DFT results

Task: estimate the LDA result for a sheet of PbSnO2 (+3.2% biaxial strain in its plane).
Answer: electron affinity 2.77 eV

Task: estimate the HSE06+D3(BJ) result for a freestanding sheet of AgP₂BiSe₆ (remark: doubtful).
Answer: electron affinity 4.02 eV

Q: What does PBEsol give for a freestanding sheet of ordered Hf₀.₅Zr₀.₅Se₂ (isotropic in-plane strain of +2.4%)?
A: The electron affinity is 5.07 eV.

Q: What does WC give for a freestanding sheet of MgAl₂Se₄?
A: The electron affinity is 3.63 eV.

Task: estimate the r2SCAN result for a freestanding sheet of WSeTe (remark: doubtful).
Answer: electron affinity 4.08 eV

Task: estimate the HSE06 result for a freestanding sheet of stannous oxide (remark: doubtful: this k-mesh is coarse for a metal).
Answer: electron affinity 2.11 eV

Task: estimate the PBE result for a sheet of SbP (+3% biaxial strain in its plane) (remark: doubtful).
Answer: electron affinity 4.15 eV

Q: What does HSE06@PBE give for a freestanding sheet of SbNbC₂ (uniaxial strain ε_yy = +1.2%, y in-plane and ⊥ shortest lattice vector) (remark: doubtful)?
A: The electron affinity is 4.75 eV.

Q: What does PBEsol give for a freestanding sheet of ordered Sn₀.₅Ge₀.₅Sc₂Se₂Te₂ (remark: doubtful)?
A: The electron affinity is 4.73 eV.

Task: estimate the PW91 result for a freestanding sheet of ZrSnS₄.
Answer: electron affinity 6.35 eV

Q: What does PW91 give for a freestanding sheet of yttrium(III) iodide?
A: The electron affinity is 3.40 eV.

Q: What does PBEsol give for a freestanding sheet of BiSbS₃ (remark: doubtful)?
A: The electron affinity is 5.27 eV.

Q: What does HSE06@PBE give for a sheet of Mo2S3Se (+0.5% biaxial strain in its plane) (remark: doubtful)?
A: The electron affinity is 3.88 eV.

Q: What does HSE06 give for a freestanding sheet of ScSbSTe₂ (remark: doubtful)?
A: The electron affinity is 4.03 eV.

Q: What does LDA give for a freestanding sheet of SnBi₂Te₄?
A: The electron affinity is 4.54 eV.

Task: estimate the PBEsol result for a freestanding sheet of GeBiInTe₄ (uniaxial ε = -1.2% along the shortest lattice translation) (remark: doubtful: the cells may differ in a second way, such as a distortion that only some of them made, so their differences needn't come from the stated change).
Answer: electron affinity 5.15 eV

Task: estimate the rev-vdW-DF2 result for a freestanding sheet of aluminum nitride.
Answer: electron affinity 2.72 eV

Q: What does PBE give for a freestanding sheet of InTeI?
A: The electron affinity is 4.20 eV.

Task: estimate the r2SCAN result for a sheet of GaSe.
Answer: electron affinity 3.58 eV

Q: What does LDA give for a freestanding sheet of Sb₂Ge₃O₉?
A: The electron affinity is 2.54 eV.

Task: estimate the PBEsol result for a freestanding sheet of cadmium(II) iodide (isotropic in-plane strain of +0.75%).
Answer: electron affinity 3.86 eV

Task: estimate the PBE result for a freestanding sheet of molybdenum diselenide.
Answer: electron affinity 3.88 eV

Task: estimate the HSE06 result for a freestanding sheet of InSbTe₂Se (remark: doubtful).
Answer: electron affinity 4.99 eV

Q: What does PBE give for a freestanding sheet of Sn₃V₂O₈?
A: The electron affinity is 3.49 eV.

Q: What does HSE06@PBE give for a sheet of AlBAs2?
A: The electron affinity is 3.23 eV.

Task: estimate the PBE+D3(BJ) result for a freestanding sheet of Bi₃Sb₃SeS₂Te₆ (isotropic in-plane strain of +1.6%) (remark: doubtful).
Answer: electron affinity 4.38 eV

Task: estimate the HSE06@PBE result for a freestanding sheet of Al₃P₂N.
Answer: electron affinity 2.52 eV

Q: What does rSCAN give for a freestanding sheet of FeGaO₂I₂ (remark: doubtful)?
A: The electron affinity is 5.07 eV.

Task: estimate the r2SCAN result for a freestanding sheet of Bi₂Sb₄Se₃Te₆ (isotropic in-plane strain of +2%).
Answer: electron affinity 4.72 eV

Q: What does optB88-vdW give for a freestanding sheet of ordered InSbS₀.₅Te₂.₅ (using the Bi₂Sb₂STe₅ cell parameters) (remark: doubtful)?
A: The electron affinity is 5.26 eV.

Task: estimate the PBEsol result for a sheet of As2Te3.
Answer: electron affinity 4.31 eV

Q: What does PBE+D4 give for a freestanding sheet of ordered Bi₂Se₁.₅Te₁.₅?
A: The electron affinity is 4.80 eV.